{"compound": "Ba2Ca(PO4)2", "space_group": "C2/m", "system": "electron transport", "method": "r2SCAN + spin-orbit coupling", "S (300 K, doping 1e+18 cm⁻³) [uV/K]": -447, "S (300 K, doping 1e+19 cm⁻³) [uV/K]": -253, "S (300 K, doping 1e+20 cm⁻³) [uV/K]": -93, "S (300 K, doping 1e+21 cm⁻³) [uV/K]": -24}
{"compound": "YScTeO6", "space_group": "P-31c", "system": "p-type transport", "method": "r2SCAN + spin-orbit coupling", "remark": "The holes are so heavy that they may hop rather than move in bands, which the calculation assumes", "S (300 K, doping 1e+18 cm⁻³) [uV/K]": 800, "S (300 K, doping 1e+19 cm⁻³) [uV/K]": 602, "S (300 K, doping 1e+20 cm⁻³) [uV/K]": 404, "S (300 K, doping 1e+21 cm⁻³) [uV/K]": 215}
{"compound": "Li4(BH4)(NH2)3", "space_group": "I213", "system": "electron transport", "method": "HSE06 + spin-orbit coupling", "S (300 K, doping 1e+18 cm⁻³) [uV/K]": -433, "S (300 K, doping 1e+19 cm⁻³) [uV/K]": -240, "S (300 K, doping 1e+20 cm⁻³) [uV/K]": -84, "S (300 K, doping 1e+21 cm⁻³) [uV/K]": -17}
{"compound": "Sr4MgSi2N6", "space_group": "Fddd", "system": "p-type transport", "method": "r2SCAN + spin-orbit coupling", "S (300 K, doping 1e+18 cm⁻³) [uV/K]": 681, "S (300 K, doping 1e+19 cm⁻³) [uV/K]": 483, "S (300 K, doping 1e+20 cm⁻³) [uV/K]": 284, "S (300 K, doping 1e+21 cm⁻³) [uV/K]": 88}
{"compound": "ScAl3N4", "space_group": "Cm", "system": "electron transport", "method": "HSE06 + spin-orbit coupling", "S (300 K, doping 1e+18 cm⁻³) [uV/K]": -348, "S (300 K, doping 1e+19 cm⁻³) [uV/K]": -163, "S (300 K, doping 1e+20 cm⁻³) [uV/K]": -50, "S (300 K, doping 1e+21 cm⁻³) [uV/K]": -59}
{"compound": "LaV3O9", "space_group": "P21/m", "system": "electron transport", "method": "r2SCAN + spin-orbit coupling", "S (300 K, doping 1e+18 cm⁻³) [uV/K]": -700, "S (300 K, doping 1e+19 cm⁻³) [uV/K]": -502, "S (300 K, doping 1e+20 cm⁻³) [uV/K]": -307, "S (300 K, doping 1e+21 cm⁻³) [uV/K]": -131}
{"compound": "HfS2", "space_group": "Fd-3m", "system": "p-type transport", "method": "HSE06 + spin-orbit coupling", "S (300 K, doping 1e+18 cm⁻³) [uV/K]": 532, "S (300 K, doping 1e+19 cm⁻³) [uV/K]": 336, "S (300 K, doping 1e+20 cm⁻³) [uV/K]": 158, "S (300 K, doping 1e+21 cm⁻³) [uV/K]": 59}
{"compound": "NbO(PO4)", "space_group": "P4/n", "system": "electron transport", "method": "r2SCAN + spin-orbit coupling", "S (300 K, doping 1e+18 cm⁻³) [uV/K]": -701, "S (300 K, doping 1e+19 cm⁻³) [uV/K]": -503, "S (300 K, doping 1e+20 cm⁻³) [uV/K]": -308, "S (300 K, doping 1e+21 cm⁻³) [uV/K]": -139}